Simulation summary

At the harmonic transition-state theory on rev-vdW-DF2 level, the elementary step RhH(PF<sub>3</sub>)<sub>4</sub>* → RhH(PF<sub>3</sub>)<sub>3</sub>* + PF<sub>3</sub>* over Rh(111) in the presence of 5.7 preadsorbed CO species per nm² (supercell area of 1.57 nm²) (remark: this method missed its lab check on clean surfaces' barriers; may be too fast, as any rise to the separated fragments isn't counted) shows a log10 of the forward rate constant in s⁻¹ at 200 °C of 12.1, a log10 of the forward rate constant in s⁻¹ at 300 °C of 12.2 and a log10 of the forward rate constant in s⁻¹ at 400 °C of 12.3. At the harmonic transition-state theory on RPBE//rev-vdW-DF2 level, the splitting of an acac ligand from adsorbed Ir(acac)3, giving adsorbed Ir(acac)2 and co-adsorbed acac, on the iridium (111) surface precovered with 3.1 C<sub>2</sub>H<sub>5</sub> per square nanometre (1.61 nm² cell, acac: acetylacetonate) (remark: DFT didn't follow the whole path; may be too fast, as any rise to the separated fragments isn't counted; the reactant is unbound in this method, so this means little) shows a log10 of the forward rate constant in s⁻¹ at 200 °C of -9.7, a log10 of the forward rate constant in s⁻¹ at 300 °C of -5.9 and a log10 of the forward rate constant in s⁻¹ at 400 °C of -3.1. At the harmonic transition-state theory on optB88-vdW//rev-vdW-DF2 level, the elementary step CH<sub>3</sub>C(CH<sub>2</sub>)CH<sub>2</sub>* → CH<sub>3</sub>C(CH)CH<sub>2</sub>* + H* on the Al/Cu-terminated θ-CuAl<sub>2</sub>(101) surface (remark: the same calculation in rev-vdW-DF2 missed its lab check on barriers; the surface itself rearranges) shows a log10 of the forward rate constant in s⁻¹ at 200 °C of 1.1, a log10 of the forward rate constant in s⁻¹ at 300 °C of 3.2 and a log10 of the forward rate constant in s⁻¹ at 400 °C of 4.6. According to harmonic transition-state theory on rev-vdW-DF2, CH<sub>3</sub>OH* → CH<sub>2</sub>OH* + H* on Mo(321) precovered with 3.6 N(CH<sub>3</sub>)<sub>2</sub>/nm² (supercell area of 1.11 nm²) (remark: this method missed its lab check on clean surfaces' barriers) has a log10 of the forward rate constant in s⁻¹ at 200 °C of 5.4, a log10 of the forward rate constant in s⁻¹ at 300 °C of 6.6, a log10 of the forward rate constant in s⁻¹ at 400 °C of 7.5, a log10 of the backward rate constant in site⁻¹ s⁻¹ at 300 °C and unit coverages of 3.9 and a decadic logarithm of the reactive sticking coefficient at 300 °C in the absence of blocking by the layer of -7.6. According to harmonic transition-state theory on rev-vdW-DF2, the reaction Ru(EtCp)2* → Ru(cyclo[C(CHCH3)CHCHCHCH])(EtCp)* + H* on Al-terminated RuAl(100) precovered with 13.6 H per nm² (supercell area of 1.61 nm²) (remark: this method missed its lab check on clean surfaces' barriers; may be too fast, as any rise to the separated fragments isn't counted) has a log10 of the forward rate constant in s⁻¹ at 200 °C of 1.6, a log10 of the forward rate constant in s⁻¹ at 300 °C of 3.5 and a log10 of the forward rate constant in s⁻¹ at 400 °C of 4.8. According to harmonic transition-state theory on rev-vdW-DF2, the reaction Co(CH<sub>2</sub>CHCH<sub>2</sub>)(CO)<sub>3</sub>* + O* → Co(CO)<sub>3</sub>* + CH<sub>2</sub>CHCH<sub>2</sub>O* on the Co(0001) surface (remark: this method missed its lab check on barriers; a ligand is bound by another atom than usual; only an estimate, as no saddle converged) has a log10 of the forward rate constant in s⁻¹ at 200 °C, per site at unit coverages of -3.2, a log10 of the forward rate constant in s⁻¹ at 300 °C, per site at unit coverages of -0.3, a log10 of the forward rate constant in s⁻¹ at 400 °C, per site at unit coverages of 1.7 and a log10 of the backward rate constant in site⁻¹ s⁻¹ at 300 °C and unit coverages of 2.0. At the harmonic transition-state theory on r²SCAN+rVV10//rev-vdW-DF2 level, *H<sub>2</sub>O → *OH + *H on NiAl(100) (Al-terminated) (remark: the same calculation in rev-vdW-DF2 missed its lab check on barriers) shows a log10 of the forward rate constant in s⁻¹ at 200 °C of 10.2, a log10 of the forward rate constant in s⁻¹ at 300 °C of 10.6, a log10 of the forward rate constant in s⁻¹ at 400 °C of 10.9, a log10 of the backward rate constant in site⁻¹ s⁻¹ at 300 °C and unit coverages of -3.6 and a log10 of the reaction probability per gas-surface collision at 300 °C of 0.0. According to harmonic transition-state theory on r²SCAN+rVV10//rev-vdW-DF2, breakdown of Ru(CO)<sub>5</sub>* into Ru(CO)<sub>4</sub>* and CO* on an Ru(0001) surface carrying a preadsorbed H layer of 7.5 atoms per nm² (supercell area of 1.59 nm²) (remark: the same calculation in rev-vdW-DF2 missed its lab check on clean surfaces' barriers; a ligand is bound by another atom than usual; it may split as it lands; may be too fast, as any rise to the separated fragments isn't counted) has a log10 of the forward rate constant in s⁻¹ at 200 °C of 10.1, a log10 of the forward rate constant in s⁻¹ at 300 °C of 10.6 and a log10 of the forward rate constant in s⁻¹ at 400 °C of 10.9. According to harmonic transition-state theory on RPBE//rev-vdW-DF2, the bond scission of adsorbed Al(CH<sub>3</sub>)<sub>3</sub>F that gives Al(CH<sub>3</sub>)<sub>3</sub>* and F* on platinum (111) (remark: a bond is so stretched that an adsorbate may be little more than its pieces) has a log10 of the forward rate constant in s⁻¹ at 200 °C of -3.6, a log10 of the forward rate constant in s⁻¹ at 300 °C of -0.8 and a log10 of the forward rate constant in s⁻¹ at 400 °C of 1.2. At the harmonic transition-state theory on rev-vdW-DF2 level, the reaction SiH3CH3* → SiH2CH3* + H* on Si-terminated NbSi2(10-12) precovered with 7.8 CH3 per nm² (1.53 nm² cell) (remark: this method missed its lab check on clean surfaces' barriers; the surface itself rearranges; the barrier may be far too high, as the path may not begin at the reactant's lowest pose; the layer rearranges into a higher form than its reference, and a lower one may exist; may include a further rebuilding of the surface) shows a log10 of the forward rate constant in s⁻¹ at 200 °C of 7.3, a log10 of the forward rate constant in s⁻¹ at 300 °C of 7.8 and a log10 of the forward rate constant in s⁻¹ at 400 °C of 8.1. At the harmonic transition-state theory on optB88-vdW//rev-vdW-DF2 level, the reaction Al(CH3)2I* → Al(CH3)I* + CH3* on Al/Cu-terminated η2-CuAl(001) (axes b < c < a) (remark: the same calculation in rev-vdW-DF2 missed its lab check on barriers) shows a log10 of the forward rate constant in s⁻¹ at 200 °C of 11.2, a log10 of the forward rate constant in s⁻¹ at 300 °C of 11.5, a log10 of the forward rate constant in s⁻¹ at 400 °C of 11.8, a log10 of the backward rate constant in site⁻¹ s⁻¹ at 300 °C and unit coverages of 9.2 and a log10 of the reaction probability per gas-surface collision at 300 °C of 0.0. At the harmonic transition-state theory on r²SCAN+rVV10//rev-vdW-DF2 level, the reaction HfCpNCl2* → HfNCl2* + (Cp)* on Hf/N-terminated HfN(100) (remark: the same calculation in rev-vdW-DF2 missed its lab check on barriers; the saddle is mainly another motion than the bond's breaking) shows a log10 of the forward rate constant in s⁻¹ at 200 °C of -6.6, a log10 of the forward rate constant in s⁻¹ at 300 °C of -3.0, a log10 of the forward rate constant in s⁻¹ at 400 °C of -0.4 and a log10 of the backward rate constant in site⁻¹ s⁻¹ at 300 °C and unit coverages of -5.5. At the harmonic transition-state theory on r²SCAN+rVV10//rev-vdW-DF2 level, the reaction Hf(CH3O)(MeCp)(CH3)* → Hf(CH3O)(MeCp)* + CH3* on Si-terminated HfSi(210) (axes b < c < a) (remark: the same calculation in rev-vdW-DF2 missed its lab check on barriers) shows a log10 of the forward rate constant in s⁻¹ at 200 °C of 2.2, a log10 of the forward rate constant in s⁻¹ at 300 °C of 4.1, a log10 of the forward rate constant in s⁻¹ at 400 °C of 5.4 and a log10 of the backward rate constant in site⁻¹ s⁻¹ at 300 °C and unit coverages of 9.4. At the harmonic transition-state theory on r²SCAN+rVV10//rev-vdW-DF2 level, SiCl<sub>4</sub>* dissociation to SiCl<sub>3</sub>* + Cl* on the (112) face of Si-terminated tetragonal WSi<sub>2</sub> carrying 4.8 CH<sub>3</sub> per nm² (supercell area of 1.24 nm²) (remark: the same calculation in rev-vdW-DF2 missed its lab check on clean surfaces' barriers; only an estimate, as no saddle converged; may be too fast, as any rise to the separated fragments isn't counted) shows a log10 of the forward rate constant in s⁻¹ at 200 °C of -7.0, a log10 of the forward rate constant in s⁻¹ at 300 °C of -3.5, a log10 of the forward rate constant in s⁻¹ at 400 °C of -1.0 and a decadic logarithm of the reactive sticking coefficient at 300 °C in the absence of blocking by the layer of -17.2. At the harmonic transition-state theory on r²SCAN+rVV10//rev-vdW-DF2 level, the surface step SiI<sub>2</sub>N(CH<sub>3</sub>)<sub>2</sub>* → N(CH<sub>3</sub>)<sub>2</sub>* + SiI<sub>2</sub>* on molybdenum/silicon-terminated tetragonal MoSi<sub>2</sub>(110) (remark: the same calculation in rev-vdW-DF2 missed its lab check on barriers; an adsorbate has partly split; the barrier may be far too high, as the path may not begin at the reactant's lowest pose) shows a log10 of the forward rate constant in s⁻¹ at 200 °C of -3.0, a log10 of the forward rate constant in s⁻¹ at 300 °C of -0.3 and a log10 of the forward rate constant in s⁻¹ at 400 °C of 1.6. At the harmonic transition-state theory on rev-vdW-DF2 level, the reaction Si3H8* → SiH3SiH2* + SiH3* on Si-terminated MnP-type RhSi(011) (axes b < a < c) precovered with 4.4 PF3 per nm² (supercell area of 1.58 nm²) (remark: this method missed its lab check on clean surfaces' barriers; it may split as it lands; only an estimate, as no saddle converged) shows a log10 of the forward rate constant in s⁻¹ at 200 °C of 5.0, a log10 of the forward rate constant in s⁻¹ at 300 °C of 6.1 and a log10 of the forward rate constant in s⁻¹ at 400 °C of 6.9. At the harmonic transition-state theory on RPBE//rev-vdW-DF2 level, the reaction ZrBr* + H* → Zr* + HBr* on Al-terminated D023-ZrAl3(110) (remark: a lower minimum lies just before the saddle) shows a log10 of the forward rate constant in s⁻¹ at 200 °C, per site at unit coverages of -13.9, a log10 of the forward rate constant in s⁻¹ at 300 °C, per site at unit coverages of -9.0 and a log10 of the forward rate constant in s⁻¹ at 400 °C, per site at unit coverages of -5.6.